* 3R-CuRhO2, -1.5% biaxial strain in the (0001) plane: PBEsol (remark: without LO-TO splitting) highest optical phonon frequency at Γ 677 cm-1
* CoNiAu2Sn4 (space group C2/m), -3% biaxial strain in the (001) plane: WC density of states within about 0.2 eV of the Fermi energy 0.496 states/eV per atom, strain energy 16.53 meV atom⁻¹, half-trace of the in-plane stress tensor (compression negative) -4.557 GPa